Computed values

When the (10-11) surface of KPb12MoS14 (space group R-3) is calculated with r2SCAN, the E_surf is 0.30 J/m^2.
We ran r2SCAN+rVV10 on sulvanite-type NbCu3S4 and found that its crystallographic density D_x is 4.25 g/cm^3, its signed distance to the hull of all other phases (positive above) is -28 meV per atom and its energy of cohesion is 4.62 eV atom⁻¹.
When InSiSe3 (space group R-3) is calculated with r2SCAN+rVV10, the crystallographic density D_x is 5.05 g/cm^3, the signed distance to the hull of all other phases (positive above) is -52 meV per atom and the energy of cohesion is 3.72 eV atom⁻¹.
When Ni4ZrMg (space group F-43m) is calculated with r2SCAN, the formation energy is -0.38 eV atom⁻¹.
We ran r2SCAN on Pt2Ta9C8 (space group R-3m) and found that its magnetization M is 0.00 μ_B/atom.
We ran HSE06 on Sc2LiRbO4 (space group P63/mmc) and found that its calculated direct gap E_g^dir is 5.92 eV.
When Pd3NiSb4 (space group P2/m) is calculated with OFR2, the formation energy is -0.38 eV atom⁻¹.
We ran HSE06 on KBaHgSeSF (space group Pmmn) and found that its calculated band gap is 1.75 eV.